| Compound | Space group | Method | Vzz(Li) [×10²¹ V/m²] | EFG asymmetry parameter η at the Li site | Unsigned quadrupole coupling constant (QCC) of Li [MHz] | Highest Li NQR frequency [MHz] | Vzz(In) [×10²¹ V/m²] | EFG asymmetry parameter η at the In site |
|---|---|---|---|---|---|---|---|---|
| K2LiInAs2 | Cmce | r²SCAN+rVV10 | -0.021 | 0.47 | 0.020 | 0.011 | -0.97 | 0.16 |